Compound	Case	Method	Mean W–N bond distance [angstrom]	Mean W–C bond distance [angstrom]	min. intermol. H-H dist. [angstrom]	min. intermol. C-C dist. [angstrom]	Shortest C···H contact between neighbouring molecules [angstrom]
solid W(iPr-amd)(C5Me5)(C3H9NSi) (C3H9NSi has SMILES C[Si](C)(C)[N-2])	molecular crystal, space group P21/c, Z = 8 in the primitive cell	rev-vdW-DF2	2.023	2.360	2.04	3.29	2.75